Computed values

According to DFT-r2SCAN, Ag5Se in Cmmm has an interband ε2 (0.5 eV) of 14, an interband ε2 (0.75 eV) of 15, an interband ε2 (1 eV) of 12, an interband ε2 (1.25 eV) of 15, an interband ε2 (1.5 eV) of 18 and an interband ε2 (2 eV) of 18. According to DFT-r2SCAN, Ca$_{2}$Au$_{2}$GaAl$_{3}$ in Cm, no. 8 has an interband ε2 (3 eV) of 16 and an interband ε2 (5 eV) of 4.9. At the DFT-r2SCAN level, Y$_{3}$ZnC in Pm$\bar{3}$m, no. 221 shows an interband ε2 (3 eV) of 12 and an interband ε2 (5 eV) of 5.7. According to DFT-r2SCAN, BaPt$_{2}$GeBi in P2$_{1}$/m, no. 11 has an interband ε2 (0.5 eV) of 48, an interband ε2 (0.75 eV) of 31, an interband ε2 (1 eV) of 27, an interband ε2 (1.25 eV) of 25, an interband ε2 (1.5 eV) of 19 and an interband ε2 (2 eV) of 16. According to DFT-r2SCAN, Ca$_{2}$Ir$_{2}$GaGe$_{3}$ in Cm, no. 8 has an interband ε2 (3 eV) of 10 and an interband ε2 (5 eV) of 7.7. At the DFT-r2SCAN level, CaAuSn in Imm2 shows an interband ε2 (0.5 eV) of 14, an interband ε2 (0.75 eV) of 16, an interband ε2 (1 eV) of 16, an interband ε2 (1.25 eV) of 12, an interband ε2 (1.5 eV) of 17 and an interband ε2 (2 eV) of 19. At the DFT-r2SCAN level, La$_{2}$RhGa$_{3}$ in Fmmm, no. 69 shows an interband ε2 (0.5 eV) of 98, an interband ε2 (0.75 eV) of 53, an interband ε2 (1 eV) of 30, an interband ε2 (1.25 eV) of 26, an interband ε2 (1.5 eV) of 17 and an interband ε2 (2 eV) of 10. At the DFT-r2SCAN level, Sc2NbPd9 in P4/mmm shows an interband ε2 (0.5 eV) of 8.5, an interband ε2 (0.75 eV) of 7.1, an interband ε2 (1 eV) of 14, an interband ε2 (1.25 eV) of 22, an interband ε2 (1.5 eV) of 38 and an interband ε2 (2 eV) of 34.